Compound & Symmetry & Case & Theory & Remark & Formation enthalpy [eV atom⁻¹] & experimental value \\
\hline
cubic Ba3GeO4 & Pm-3m & - & DFT-PBEsol & - & -2.01 & - \\
NbWCr2N2 & P4/nmm & P4/nmm order with 50% unlike pairs & DFT-PBE & - & -0.45 & - \\
Cu2AlGaO4 & P-3m1 & - & DFT (LDA) & - & -1.93 & - \\
orthorhombic VWO5 & Pmn21 & FM state & DFT-PBE & - & -2.18 & - \\
orthorhombic Pb2SnTiO6 & Pmm2 & - & DFT-r2SCAN & doubtful: it includes the strain energy of another functional's geometry & -2.06 & - \\
trigonal Hg2ZnS3 & P3m1 & - & MS2 & doubtful: it includes the strain energy of another functional's geometry & -0.34 & - \\
monoclinic In3Ga2AlN6 & Cm & - & DFT-r2SCAN & doubtful: it includes the strain energy of another functional's geometry & -0.47 & - \\
monoclinic SnGe & P2 & - & AM05 & - & 0.10 & - \\
rhombohedral AuAg2CuIn & R3m & - & revTPSS & doubtful: it includes the strain energy of another functional's geometry & 0.08 & - \\
cubic CuNi4AlSe8 & F-43m & - & MS2 & doubtful: it includes the strain energy of another functional's geometry & -0.34 & - \\
Ba2HfZrO6 & P4/mmm & - & DFT-r2SCAN & doubtful: it includes the strain energy of another functional's geometry & -3.68 & - \\
tetragonal TaNb2SbO10 & P4mm & - & MACE-MPA-0 (machine-learned potential) & - & -2.34 & - \\
MnFeCo2Ni4 & Pmm2 & - & DFT-PBE & doubtful: it includes the strain energy of another functional's geometry & -0.02 & - \\
hexagonal MoB2 & P63/mmc & - & DFT-PBE & - & -0.44 & MoB2 (phase not stated): formation enthalpy = -23 kcal/mol (298 K) \\
tetragonal NbTa & P4/mmm & - & DFT (LDA) & - & 0.17 & - \\
tetragonal LuAg2 & I4/mmm & - & DFT (LDA) & doubtful: it includes the strain energy of another functional's geometry & -0.31 & - \\
cubic Pb2HfTiO6 & Fm-3m & - & DFT (LDA) & - & -2.75 & - \\
hexagonal In2PI & P-6m2 & - & rev-vdW-DF2 & - & -0.13 & - \\
rhombohedral Sn3MgO4 & R3m & - & rev-vdW-DF2 & - & -1.59 & - \\
rhombohedral Ga2PSb & R-3m & - & MACE-MPA-0 (machine-learned potential) & - & -0.02 & - \\
cubic MgNbO3 & Pm-3m & - & DFT-r2SCAN & doubtful: it includes the strain energy of another functional's geometry & -2.23 & - \\
In3Al2P2As3 & R3m & - & AM05 & doubtful: it includes the strain energy of another functional's geometry & -0.28 & - \\
rhombohedral HgZnSSe & R3m & - & DFT-PBEsol & - & -0.43 & - \\
rhombohedral PbSnI6 & R3 & - & PBEsol+D3(BJ) & - & -0.86 & - \\
trigonal PtSeTe & P3m1 & - & PET-OMat-S (machine-learned potential) & doubtful: it includes the strain energy of another functional's geometry & -0.40 & - \\
cubic Ba2ZrSnO6 & Fm-3m & - & RPBE & - & -2.65 & - \\
MgCu2-type ScAl2 & - & - & DFT-PBE & - & -0.49 & formation enthalpy = -141.6 kJ/mol (reaction calorimetry) \\
Na3NbO8 & I-42m & - & SevenNet-l3i5 (machine-learned potential) & - & -1.29 & - \\
Re2Al & I4/mmm & - & DFT-PBE & doubtful: it includes the strain energy of another functional's geometry & -0.23 & - \\
Zr2CN & Pm & - & DFT-PBEsol & - & -1.33 & - \\
rhombohedral Sn2CGe & R3m & - & DFT-PBEsol & - & 0.65 & - \\
ScCu2 & I4/mmm & - & DFT-PBEsol & - & -0.25 & - \\